Relaxed structures from a DFT study of Sn on In's site next to a vacancy of In in In2O3 (Ia-3)

They can include metastable forms and reference structures, such as a clean host or a free molecule. Learned potentials proposed many of the starting structures, and made any amorphous part.

A periodic cell (In62O96Sn, charge -2), relaxed in HSE06:
159
Lattice="0 -10.157 -10.157 0 -10.157 10.157 -10.157 0 10.157" pbc="T T T"
In -2.164 -10.127 -7.664
In -0.02 -7.613 -7.275
O -0.942 -11.566 -6.345
O -1.421 -8.81 -5.953
In -2.517 -12.334 -5.086
In 0.001 -10.146 -5.065
O -1.421 -13.894 -4.097
O -3.709 -8.804 -4.091
O -4.108 -11.578 -3.732
O -0.971 -6.487 -3.723
O -1.343 -11.125 -3.613
In 0 -12.692 -2.884
In -2.169 -15.245 -2.521
In -2.894 -10.158 -2.535
In -2.197 -5.07 -2.536
In -5.082 -12.683 -2.182
In -0.004 -7.616 -2.195
O -6.401 -11.047 -1.478
O -3.731 -14.257 -1.426
O -1.352 -9.184 -1.415
O -0.961 -13.782 -1.332
O -4.111 -8.727 -1.34
O -0.976 -3.656 -1.345
O -3.659 -11.494 -0.967
O -1.429 -6.432 -0.979
O -1.407 -16.514 -0.946
In -5.082 -15.227 -0.001
In -2.538 -13.044 -0.004
In -7.679 -12.311 0.036
In -0.001 -10.157 -0.003
In -5.079 -10.142 0.006
In -2.54 -7.961 0.004
In -5.075 -5.076 0.002
In -0.013 -5.09 0
In -2.543 -2.87 0.021
O -3.676 -16.583 0.946
O -1.423 -11.5 0.966
O -6.491 -8.807 0.991
O -3.662 -6.435 0.972
O -1.606 -1.479 1.175
O -4.094 -13.823 1.345
O -5.977 -11.568 1.315
O -0.972 -8.743 1.344
O -1.338 -14.26 1.431
O -3.724 -9.18 1.426
O -6.411 -6.048 1.42
O -1.347 -4.194 1.412
O -4.132 -3.685 1.353
O -1.174 -18.703 1.486
O -8.687 -11.32 1.599
In -5.08 -7.619 2.204
In -0.035 -2.491 2.17
In -2.884 -15.264 2.52
In -7.292 -10.169 2.544
In -2.195 -10.162 2.535
In -2.881 -5.088 2.541
In -5.076 -12.695 2.872
In -0.004 -7.621 2.883
In -5.046 -2.526 2.878
O -6.43 -14.272 3.647
O -4.118 -16.668 3.728
O -1.354 -16.174 3.687
O -9.208 -13.836 3.724
O -0.967 -11.591 3.723
O -3.721 -11.132 3.655
O -8.81 -9.157 3.679
O -6.049 -8.741 3.737
O -4.103 -6.501 3.743
O -1.348 -6.07 3.673
O -6.409 -4.111 3.661
O -3.725 -0.953 3.671
O -3.663 -13.899 4.101
O -6.471 -11.513 4.122
O -1.423 -8.824 4.105
O -8.74 -6.405 4.113
O -3.645 -3.731 4.115
In -2.545 -17.428 5.086
In -5.087 -15.245 5.065
In -0.001 -15.226 5.079
In -7.634 -13.042 5.051
In -2.541 -12.363 5.077
In -5.077 -10.157 5.076
In -0.006 -10.176 5.057
In -7.62 -7.954 5.076
In -2.521 -7.279 5.106
In -5.063 -5.076 5.085
In -0.001 -5.079 5.079
In -7.598 -2.886 5.071
In -5.075 -0.012 5.066
O -6.504 -16.614 6.049
O -3.678 -8.808 6.025
O -1.418 -13.891 6.051
O -8.726 -11.5 6.056
O -6.497 -6.413 6.05
O -6.048 -13.829 6.414
O -4.098 -11.577 6.413
O -9.179 -8.729 6.439
O -0.93 -6.504 6.427
O -6.041 -3.653 6.427
O -6.483 -19.412 6.511
O -3.74 -16.203 6.496
O -8.806 -14.258 6.493
O -1.325 -11.155 6.478
O -6.431 -9.183 6.493
O -3.721 -6.048 6.509
O -8.807 -4.09 6.484
In -5.099 -17.78 7.28
In -5.084 -7.615 7.276
In -7.276 -15.235 7.618
In -7.961 -10.154 7.617
In -2.868 -10.14 7.618
In -7.276 -5.049 7.632
In -10.137 -17.823 8.001
In -5.072 -12.696 7.953
O -1.462 -8.998 8.563
O -8.98 -1.491 8.646
O -8.81 -16.173 8.747
O -3.733 -14.265 8.74
O -6.434 -11.136 8.726
O -8.819 -6.05 8.722
O -6.025 -16.63 8.805
O -9.185 -11.572 8.816
O -4.185 -8.741 8.811
O -6.067 -6.471 8.807
O -8.466 -18.882 8.921
O -6.497 -13.886 9.18
O -3.673 -11.506 9.157
O -8.744 -8.812 9.187
O -6.491 -3.688 9.2
In -7.603 -17.442 10.144
In -5.085 -10.161 10.146
In -2.496 -7.995 10.135
In -10.148 -15.237 10.165
In -7.616 -12.353 10.151
In -7.624 -7.268 10.156
O -8.727 -13.887 11.133
O -6.541 -8.819 11.128
O -8.75 -3.796 11.087
O -9.152 -16.655 11.501
O -6.058 -11.59 11.493
O -9.192 -6.534 11.496
O -8.819 -11.131 11.574
O -3.811 -9.213 11.57
O -6.43 -6.05 11.576
In -10.153 -12.702 12.344
In -5.074 -7.634 12.327
In -7.951 -15.241 12.696
In -7.272 -10.161 12.685
In -7.987 -5.068 12.674
O -8.821 -9.197 13.792
O -9.174 -13.801 13.892
O -6.057 -8.738 13.901
O -6.488 -11.509 14.244
O -8.736 -6.435 14.263
In -7.634 -7.983 15.223
O -8.654 -11.441 16.18
O -9.181 -8.817 16.559
In -10.152 -12.691 17.451
Sn -7.981 -10.178 17.792

A periodic cell (In62O96Sn, charge +2, net moment 2 μB), relaxed in HSE06:
159
Lattice="0 -10.157 -10.157 0 -10.157 10.157 -10.157 0 10.157" pbc="T T T"
In -2.182 -10.154 -7.625
In -0.005 -7.612 -7.258
O -0.966 -11.566 -6.446
O -1.442 -8.817 -6.036
In -0.002 -15.237 -5.07
In -2.488 -12.39 -5.108
O -1.407 -13.907 -4.096
O -3.765 -8.818 -4.085
O -4.038 -11.611 -3.776
O -1.328 -11.133 -3.67
O -0.972 -6.496 -3.733
O -6.205 -9.739 -3.017
In -2.152 -15.287 -2.526
In -2.857 -10.16 -2.546
In -2.182 -5.064 -2.541
In -4.961 -12.792 -2.294
O -6.201 -10.618 -2.06
O -3.707 -14.296 -1.413
O -1.328 -9.19 -1.435
O -0.971 -13.829 -1.342
O -4.043 -8.717 -1.316
O -0.982 -3.665 -1.335
O -1.395 -16.636 -0.971
O -3.759 -11.506 -1
O -1.406 -6.419 -0.977
In -0.006 -15.25 0.004
In -5.075 -15.22 0.011
In -2.538 -13.042 -0.002
In -7.723 -12.378 0.013
In -5.015 -10.09 0.043
In -2.498 -7.938 0.02
In -0.01 -5.08 -0.002
In -2.545 -2.881 -0.017
O -1.445 -11.494 0.945
O -1.365 -1.305 0.896
O -3.66 -16.574 0.988
O -6.471 -8.808 0.958
O -3.649 -6.411 0.976
O -6.111 -11.555 1.182
O -0.936 -18.96 1.336
O -4.131 -13.792 1.33
O -0.963 -8.741 1.328
O -4.097 -3.65 1.331
O -1.358 -14.257 1.423
O -8.871 -11.064 1.409
O -3.716 -9.163 1.446
O -6.432 -6.055 1.428
O -1.348 -4.078 1.418
In -0.011 -12.69 2.197
In -5.075 -7.596 2.205
In -0.014 -2.548 2.205
In -2.885 -15.234 2.543
In -2.193 -10.166 2.534
In -7.286 -10.12 2.514
In -2.873 -5.078 2.535
In -0.027 -7.591 2.847
In -5.095 -12.693 2.855
In -5.07 -2.561 2.861
O -3.756 -11.141 3.632
O -6.4 -4.138 3.628
O -3.71 -1.003 3.615
O -4.128 -16.679 3.747
O -1.357 -16.209 3.668
O -6.419 -14.274 3.66
O -9.188 -13.798 3.738
O -0.977 -11.555 3.74
O -8.82 -9.174 3.656
O -6.058 -8.732 3.727
O -4.091 -6.51 3.739
O -1.339 -6.036 3.658
O -6.511 -11.507 4.025
O -3.665 -13.904 4.097
O -1.465 -8.784 4.071
O -8.744 -6.407 4.137
O -3.648 -3.746 4.097
In -7.557 -2.967 5.035
In -5.008 -0.075 5.023
In -2.544 -17.434 5.081
In -5.084 -15.257 5.071
In -0.008 -15.217 5.09
In -7.615 -13.046 5.07
In -2.543 -12.359 5.068
In -10.141 -10.157 5.083
In -5.08 -10.155 5.062
In -0.078 -10.038 5.097
In -7.619 -7.955 5.085
In -2.536 -7.269 5.096
In -5.054 -5.118 5.06
O -8.716 -11.507 6.043
O -6.473 -16.755 6.104
O -1.407 -13.869 6.063
O -3.655 -8.826 6.061
O -6.498 -6.422 6.059
O -6.054 -13.88 6.419
O -4.127 -11.597 6.409
O -9.179 -8.74 6.425
O -0.95 -6.531 6.435
O -6.015 -3.695 6.387
O -3.716 -16.196 6.492
O -8.8 -14.28 6.496
O -1.348 -11.114 6.506
O -6.414 -9.189 6.493
O -3.725 -6.056 6.512
O -8.802 -4.028 6.513
In -10.139 -12.708 7.278
In -0.023 -12.65 7.341
In -5.078 -7.615 7.282
In -4.987 -17.693 7.371
In -7.28 -15.255 7.635
In -7.951 -10.157 7.618
In -2.915 -10.177 7.626
In -7.277 -5.06 7.608
In -10.076 -17.85 7.959
In -5.091 -12.71 7.96
In -10.14 -7.613 7.957
O -8.797 -16.216 8.745
O -3.739 -14.272 8.728
O -8.803 -6.021 8.73
O -6.042 -16.647 8.847
O -9.183 -11.574 8.807
O -6.421 -11.123 8.751
O -1.339 -9.297 8.793
O -4.112 -8.729 8.831
O -6.048 -6.435 8.819
O -9.255 -1.458 8.94
O -6.48 -3.549 9.111
O -6.503 -13.888 9.187
O -3.677 -11.506 9.196
O -8.714 -8.799 9.19
O -8.93 -18.89 9.446
In -10.146 -10.156 10.147
In -7.643 -17.43 10.19
In -5.084 -15.223 10.173
In -7.626 -12.356 10.16
In -5.089 -10.157 10.178
In -2.541 -7.964 10.166
In -7.614 -7.263 10.165
O -8.75 -13.889 11.13
O -8.747 -3.742 11.149
O -6.497 -8.796 11.201
O -9.213 -16.628 11.542
O -6.066 -11.568 11.525
O -9.19 -6.485 11.485
O -8.826 -11.134 11.577
O -3.734 -9.176 11.6
O -6.422 -6.03 11.574
In -5.091 -7.621 12.383
In -7.98 -15.239 12.691
In -7.306 -10.174 12.723
In -7.965 -5.068 12.696
O -8.855 -9.161 13.764
O -9.182 -13.804 13.9
O -6.09 -8.772 14.044
O -8.745 -6.377 14.232
O -6.486 -11.523 14.296
In -7.728 -7.92 15.193
O -8.862 -11.576 15.995
O -9.158 -8.69 16.496
Sn -10.14 -10.16 20.287

A periodic cell (In62O96Sn, charge +1, net moment 1 μB), relaxed in HSE06:
159
Lattice="0 -10.157 -10.157 0 -10.157 10.157 -10.157 0 10.157" pbc="T T T"
In -2.184 -10.156 -7.628
In -0.002 -7.617 -7.264
O -0.967 -11.57 -6.446
O -1.444 -8.824 -6.038
In -2.495 -12.385 -5.112
O -1.408 -13.897 -4.106
O -3.762 -8.816 -4.084
O -4.039 -11.606 -3.776
O -1.33 -11.128 -3.669
O -0.978 -6.517 -3.738
O -6.186 -9.722 -3.011
In -2.16 -5.044 -2.558
In -2.165 -15.282 -2.534
In -2.86 -10.157 -2.545
In -4.982 -12.788 -2.304
O -6.189 -10.6 -2.053
O -3.715 -14.29 -1.419
O -0.978 -13.828 -1.353
O -1.327 -9.19 -1.432
O -0.953 -3.648 -1.368
O -4.035 -8.709 -1.31
O -1.398 -16.633 -0.975
O -3.768 -11.504 -1.005
O -1.406 -6.413 -0.98
In -5.082 -15.217 0.005
In -0.007 -15.25 -0.004
In -2.544 -13.039 -0.01
In -7.726 -12.374 0.012
In -5.007 -10.085 0.049
In -2.488 -7.934 0.027
In -5.076 -5.059 0.017
In -0.003 -5.071 -0.017
In -2.524 -2.88 -0.039
O -1.449 -11.493 0.929
O -1.369 -1.303 0.901
O -3.663 -16.574 0.982
O -6.466 -8.802 0.958
O -3.646 -6.408 0.977
O -6.11 -11.551 1.18
O -0.936 -18.961 1.336
O -4.136 -13.791 1.325
O -0.959 -8.743 1.333
O -4.092 -3.644 1.329
O -1.369 -14.264 1.404
O -8.874 -11.062 1.425
O -6.428 -6.046 1.433
O -1.346 -4.077 1.407
O -3.707 -9.16 1.455
In -0.019 -12.701 2.192
In -5.071 -7.592 2.209
In -0.013 -2.547 2.203
In -2.885 -15.233 2.54
In -7.286 -10.121 2.513
In -2.872 -5.073 2.536
In -2.176 -10.16 2.559
In -5.093 -12.691 2.855
In -0.017 -7.613 2.87
In -5.086 -2.565 2.866
O -3.766 -11.134 3.63
O -3.708 -1.001 3.615
O -4.125 -16.674 3.744
O -1.362 -16.224 3.656
O -6.422 -14.277 3.657
O -9.194 -13.799 3.738
O -0.998 -11.573 3.709
O -8.822 -9.186 3.658
O -6.059 -8.736 3.723
O -4.093 -6.505 3.74
O -1.34 -6.043 3.653
O -6.431 -4.108 3.65
O -6.518 -11.512 4.022
O -3.669 -13.899 4.09
O -1.411 -8.812 4.108
O -8.744 -6.436 4.125
O -3.653 -3.744 4.094
In -5.016 -0.074 5.023
In -2.544 -17.436 5.079
In -5.079 -15.252 5.07
In -0.005 -15.233 5.082
In -7.618 -13.05 5.066
In -2.531 -12.352 5.067
In -10.144 -10.159 5.081
In -5.085 -10.161 5.061
In -7.62 -7.963 5.083
In -2.523 -7.287 5.09
In -5.077 -5.1 5.056
In -0.006 -5.085 5.086
In -7.652 -2.889 5.06
O -1.413 -13.884 6.037
O -8.719 -11.511 6.039
O -6.461 -16.745 6.106
O -3.667 -8.821 6.053
O -6.488 -6.438 6.051
O -6.057 -13.879 6.416
O -4.148 -11.599 6.403
O -9.181 -8.746 6.427
O -0.966 -6.51 6.437
O -6.034 -3.684 6.385
O -3.711 -16.189 6.492
O -8.801 -14.282 6.494
O -1.389 -11.108 6.498
O -6.419 -9.195 6.491
O -3.73 -6.051 6.5
O -8.807 -4.146 6.505
In -10.143 -12.709 7.272
In -5.074 -7.613 7.272
In -4.977 -17.685 7.374
In -7.276 -15.256 7.632
In -7.954 -10.16 7.617
In -2.912 -10.177 7.614
In -7.277 -5.075 7.593
In -10.076 -17.844 7.952
In -5.087 -12.71 7.957
In -10.141 -7.613 7.959
O -8.793 -16.211 8.743
O -3.729 -14.271 8.724
O -6.422 -11.124 8.746
O -8.796 -6.043 8.747
O -9.185 -11.578 8.8
O -1.339 -9.291 8.796
O -4.11 -8.73 8.823
O -6.046 -6.44 8.815
O -6.038 -16.644 8.851
O -9.268 -1.466 8.976
O -6.483 -3.553 9.119
O -6.495 -13.887 9.181
O -3.675 -11.505 9.191
O -8.715 -8.81 9.193
O -8.932 -18.882 9.452
In -10.148 -10.162 10.15
In -7.643 -17.424 10.192
In -7.627 -12.357 10.155
In -5.085 -10.159 10.171
In -2.54 -7.965 10.161
In -7.619 -7.267 10.17
O -8.753 -13.89 11.106
O -6.492 -8.797 11.194
O -8.744 -3.743 11.153
O -9.212 -16.627 11.536
O -6.061 -11.572 11.508
O -9.197 -6.489 11.492
O -8.825 -11.139 11.574
O -3.733 -9.175 11.594
O -6.423 -6.032 11.573
In -5.089 -7.62 12.38
In -7.982 -15.233 12.698
In -7.295 -10.178 12.717
In -7.97 -5.073 12.694
O -8.822 -9.161 13.757
O -9.211 -13.857 13.856
O -6.072 -8.752 14.044
O -8.739 -6.371 14.235
O -6.47 -11.506 14.267
In -7.718 -7.915 15.196
In -10.115 -10.14 15.29
O -8.879 -11.628 16.038
O -9.171 -8.617 16.479
In -10.106 -12.622 17.421
Sn -10.138 -10.161 20.285

A periodic cell (In62O96Sn), relaxed in HSE06:
159
Lattice="0 -10.157 -10.157 0 -10.157 10.157 -10.157 0 10.157" pbc="T T T"
In -2.202 -10.152 -7.605
O -0.961 -11.569 -6.448
O -1.411 -8.818 -6.049
In -2.487 -12.377 -5.108
In -5.06 -10.237 -5.012
O -1.397 -13.894 -4.109
O -3.662 -8.827 -4.104
O -3.978 -11.631 -3.764
O -1.288 -11.126 -3.669
O -0.968 -6.513 -3.732
O -6.105 -9.676 -3.074
In -2.182 -5.067 -2.556
In -2.187 -15.257 -2.533
In -2.826 -10.157 -2.543
In -5.032 -12.669 -2.273
O -6.112 -10.65 -1.981
O -3.735 -14.26 -1.426
O -0.968 -13.83 -1.354
O -1.284 -9.191 -1.429
O -0.971 -3.659 -1.371
O -3.973 -8.684 -1.316
O -1.413 -16.623 -0.972
O -3.664 -11.493 -0.982
O -1.395 -6.413 -0.974
In -5.046 -10.079 -0.064
In -5.079 -15.199 -0.004
In -0.007 -15.249 -0.003
In -2.534 -13.032 -0.014
In -7.732 -12.334 -0.026
In -2.479 -7.94 0.027
In -5.075 -5.077 0.009
In -2.53 -2.883 -0.033
O -1.415 -11.498 0.945
O -6.469 -8.796 0.947
O -1.389 -1.298 0.913
O -3.672 -16.57 0.985
O -3.638 -6.408 0.979
O -6.113 -11.545 1.165
O -0.954 -18.955 1.338
O -4.131 -13.789 1.331
O -0.953 -8.742 1.338
O -4.098 -3.645 1.333
O -1.368 -14.266 1.406
O -8.882 -11.047 1.416
O -3.723 -9.179 1.424
O -6.424 -6.049 1.431
O -1.345 -4.075 1.411
In -0.015 -12.699 2.2
In -5.06 -7.609 2.195
In -0.008 -2.541 2.196
In -2.889 -15.232 2.542
In -2.193 -10.164 2.541
In -7.272 -10.121 2.492
In -2.876 -5.072 2.537
In -5.101 -12.689 2.842
In -10.154 -7.618 2.89
In -0.014 -7.615 2.878
In -5.074 -2.547 2.885
O -3.773 -11.137 3.631
O -4.121 -16.675 3.744
O -1.361 -16.22 3.66
O -6.42 -14.283 3.662
O -9.193 -13.801 3.736
O -1.015 -11.576 3.711
O -8.804 -9.186 3.652
O -6.051 -8.737 3.719
O -4.101 -6.503 3.74
O -1.34 -6.042 3.653
O -6.427 -4.104 3.655
O -3.725 -0.981 3.651
O -6.52 -11.513 4.013
O -3.678 -13.902 4.093
O -1.433 -8.813 4.097
O -8.741 -6.435 4.123
O -3.644 -3.743 4.095
In -2.535 -17.442 5.089
In -5.075 -15.27 5.085
In -0.005 -15.231 5.085
In -7.61 -13.057 5.065
In -2.545 -12.358 5.067
In -10.127 -10.158 5.076
In -5.088 -10.161 5.056
In -7.612 -7.959 5.078
In -2.53 -7.282 5.088
In -5.077 -5.081 5.068
In -0.002 -5.091 5.09
In -7.653 -2.884 5.074
O -1.429 -13.893 6.039
O -8.696 -11.511 6.04
O -6.476 -16.748 6.102
O -3.671 -8.818 6.055
O -6.49 -6.428 6.052
O -6.053 -13.884 6.42
O -4.164 -11.598 6.405
O -9.168 -8.741 6.426
O -0.987 -6.493 6.443
O -6.033 -3.658 6.399
O -3.733 -16.22 6.506
O -8.792 -14.287 6.494
O -1.414 -11.113 6.5
O -6.415 -9.193 6.489
O -3.738 -6.048 6.5
O -8.812 -4.146 6.512
In -5.031 -17.806 7.349
In -10.131 -12.71 7.272
In -5.078 -7.607 7.271
In -7.265 -15.275 7.629
In -7.948 -10.159 7.619
In -2.928 -10.176 7.617
In -7.265 -5.054 7.601
In -10.101 -17.836 7.957
In -5.092 -12.714 7.962
In -10.128 -7.61 7.963
O -8.8 -16.209 8.74
O -3.736 -14.271 8.728
O -6.037 -16.668 8.842
O -9.172 -11.58 8.805
O -6.419 -11.125 8.752
O -1.364 -9.285 8.8
O -4.125 -8.728 8.827
O -6.042 -6.435 8.816
O -8.787 -6.037 8.75
O -9.327 -1.471 8.982
O -6.495 -3.553 9.128
O -6.497 -13.895 9.184
O -3.68 -11.507 9.194
O -8.691 -8.807 9.197
O -8.966 -18.868 9.461
Sn -0.007 -10.154 10.133
In -10.155 -5.062 10.139
In -7.643 -17.429 10.182
In -7.619 -12.359 10.165
In -10.131 -10.161 10.159
In -5.088 -10.157 10.18
In -2.553 -7.957 10.167
In -7.611 -7.258 10.175
O -8.75 -13.89 11.111
O -8.739 -3.723 11.144
O -6.494 -8.794 11.209
O -9.209 -16.624 11.536
O -6.053 -11.57 11.517
O -9.196 -6.483 11.496
O -8.806 -11.138 11.584
O -3.74 -9.171 11.6
O -6.421 -6.024 11.573
In -5.097 -7.621 12.399
In -7.973 -15.233 12.7
In -7.281 -10.177 12.743
In -7.972 -5.07 12.695
O -8.831 -9.173 13.767
O -9.209 -13.859 13.859
O -6.076 -8.758 14.067
O -8.737 -6.384 14.242
O -6.474 -11.512 14.284
In -7.728 -7.949 15.232
In -10.143 -10.144 15.286
O -8.918 -11.641 16.024
O -9.243 -8.602 16.466
In -10.129 -12.627 17.421

A periodic cell (In62O96Sn, charge -1, net moment 1 μB), relaxed in HSE06:
159
Lattice="0 -10.157 -10.157 0 -10.157 10.157 -10.157 0 10.157" pbc="T T T"
In -2.205 -10.152 -7.605
In 0.001 -7.618 -7.268
O -0.963 -11.569 -6.446
O -1.415 -8.819 -6.049
In -2.489 -12.378 -5.108
In -5.063 -10.237 -5.011
O -1.4 -13.895 -4.108
O -3.664 -8.829 -4.102
O -3.981 -11.631 -3.764
O -1.289 -11.127 -3.668
O -0.97 -6.514 -3.733
O -6.111 -9.676 -3.074
In -2.185 -5.067 -2.555
In -2.189 -15.257 -2.533
In -2.827 -10.157 -2.542
In -5.034 -12.669 -2.273
O -6.118 -10.651 -1.98
O -3.736 -14.259 -1.428
O -0.97 -13.829 -1.352
O -1.286 -9.19 -1.429
O -0.974 -3.658 -1.37
O -3.976 -8.684 -1.315
O -1.414 -16.622 -0.972
O -3.665 -11.493 -0.982
O -1.398 -6.413 -0.974
In -5.049 -10.081 -0.063
In -5.08 -15.199 -0.004
In -0.009 -15.249 -0.003
In -2.536 -13.032 -0.013
In -7.732 -12.335 -0.028
In -2.481 -7.939 0.027
In -5.077 -5.077 0.01
In 0.001 -5.062 -0.018
In -2.532 -2.882 -0.032
O -1.418 -11.497 0.946
O -6.471 -8.797 0.948
O -1.393 -1.298 0.914
O -3.672 -16.57 0.986
O -3.639 -6.408 0.98
O -6.114 -11.546 1.166
O -0.955 -18.954 1.337
O -4.129 -13.789 1.329
O -0.954 -8.742 1.338
O -4.1 -3.645 1.333
O -1.367 -14.266 1.407
O -8.885 -11.047 1.416
O -3.726 -9.178 1.424
O -6.425 -6.05 1.432
O -1.345 -4.075 1.412
In -0.016 -12.699 2.201
In -5.061 -7.609 2.195
In -0.008 -2.541 2.197
In -2.889 -15.232 2.543
In -2.196 -10.164 2.542
In -7.275 -10.122 2.493
In -2.876 -5.073 2.538
In -5.103 -12.689 2.84
In -0.014 -7.615 2.878
In -5.076 -2.548 2.885
O -3.774 -11.137 3.63
O -4.12 -16.676 3.747
O -1.36 -16.22 3.659
O -6.42 -14.282 3.662
O -9.194 -13.801 3.738
O -1.016 -11.576 3.712
O -8.806 -9.185 3.651
O -6.053 -8.735 3.72
O -4.102 -6.503 3.74
O -1.341 -6.043 3.653
O -6.428 -4.105 3.654
O -3.728 -0.983 3.652
O -6.522 -11.511 4.016
O -3.678 -13.902 4.093
O -1.435 -8.814 4.097
O -8.742 -6.434 4.123
O -3.645 -3.745 4.096
In -2.537 -17.443 5.089
In -5.077 -15.27 5.085
In -0.007 -15.232 5.086
In -7.611 -13.055 5.066
In -2.546 -12.359 5.067
In -10.128 -10.159 5.076
In -5.09 -10.161 5.057
In -7.613 -7.958 5.078
In -2.531 -7.283 5.088
In -5.078 -5.082 5.068
In -0.003 -5.091 5.091
In -7.654 -2.884 5.074
O -1.43 -13.893 6.04
O -8.698 -11.51 6.041
O -6.479 -16.746 6.104
O -3.672 -8.818 6.055
O -6.493 -6.426 6.052
O -6.054 -13.882 6.42
O -4.162 -11.598 6.405
O -9.17 -8.741 6.425
O -0.989 -6.494 6.443
O -6.035 -3.656 6.397
O -3.735 -16.221 6.508
O -8.795 -14.286 6.496
O -1.413 -11.113 6.5
O -6.416 -9.191 6.49
O -3.74 -6.048 6.5
O -8.814 -4.146 6.512
In -5.034 -17.807 7.349
In -10.132 -12.71 7.273
In -5.08 -7.607 7.273
In -7.267 -15.275 7.629
In -7.948 -10.16 7.619
In -2.928 -10.176 7.617
In -7.267 -5.054 7.602
In -10.103 -17.836 7.957
In -5.094 -12.714 7.961
In -10.13 -7.61 7.963
O -8.802 -16.21 8.74
O -3.739 -14.272 8.728
O -8.79 -6.038 8.749
O -6.039 -16.67 8.844
O -9.174 -11.582 8.807
O -6.42 -11.126 8.751
O -1.365 -9.284 8.799
O -4.125 -8.728 8.827
O -6.044 -6.438 8.817
O -9.33 -1.471 8.981
O -6.497 -3.557 9.127
O -6.5 -13.897 9.185
O -3.681 -11.506 9.194
O -8.693 -8.81 9.196
O -8.965 -18.869 9.46
Sn -0.008 -10.154 10.133
In -7.644 -17.429 10.182
In -7.621 -12.361 10.165
In -10.132 -10.161 10.16
In -5.09 -10.157 10.18
In -2.555 -7.956 10.167
In -7.612 -7.26 10.175
O -8.75 -13.892 11.112
O -8.74 -3.724 11.144
O -6.497 -8.798 11.209
O -9.209 -16.625 11.535
O -6.056 -11.573 11.516
O -9.197 -6.484 11.496
O -8.809 -11.139 11.586
O -3.742 -9.172 11.601
O -6.421 -6.026 11.574
In -5.099 -7.622 12.402
In -7.974 -15.233 12.7
In -7.283 -10.178 12.743
In -7.971 -5.071 12.695
O -8.834 -9.174 13.767
O -9.209 -13.858 13.86
O -6.078 -8.759 14.068
O -8.738 -6.385 14.243
O -6.476 -11.512 14.284
In -7.729 -7.95 15.234
In -10.144 -10.145 15.286
O -8.918 -11.641 16.025
O -9.245 -8.604 16.467
In -10.13 -12.627 17.421
